First-principles data

Within r²SCAN+D3(BJ)-ATM+SOC, LiKO (#139) is found to have a mean electron mass of 0.52 electron masses.

cubic double perovskite WCdSr2O6 (under 2 GPa) was studied in GLLB-SC, where its mean electron mass equals 3.40 electron masses.

Within PBEsol, PdRb2C2 (#164) is found to have a mean electron mass of 0.42 electron masses.

Within AM05, cubic double perovskite Pb2ScSbO6 is found to have a mean electron mass of 0.29 electron masses.

ordered ZnSi0.25Ge0.75N2 (#1) (ε_[010] = +1.2%, uniaxial) was studied in r²SCAN+D3(BJ), where its mean electron mass equals 0.24 electron masses.

ordered In0.5Ga0.25Al0.25N (#156) ((0001) in-plane biaxial strain of -1%) was studied in LDA, where its mean electron mass equals 0.10 electron masses.

Ba2Bi2O5 (P21/c) (-1.2% biaxial strain in the (001) plane) was studied in BLYP, where its mean electron mass equals 0.61 electron masses.

AlGaInP3 (#44) was studied in PBEsol (remark: doubtful), where its mean electron mass equals 0.17 electron masses.

Within PBE, Sr2ZrSnO6 (P4/m) (+1% biaxial strain in the (001) plane) is found to have a mean electron mass of 0.42 electron masses.

Within TPSS, thallium manganese trifluoride (#221) (+2.25% [001] uniaxial strain, lateral dimensions fixed) (remark: doubtful) is found to have a mean electron mass of 0.48 electron masses.

Within r2SCAN, a two-dimensional (2D) nanosheet of GeSb2S2Te2 (in-plane strain: +1.6%, biaxial) is found to have a mean electron mass of 0.13 electron masses.

HgZnCd2Mg2Te6 (#5) was studied in r2SCAN, where its mean electron mass equals 0.12 electron masses.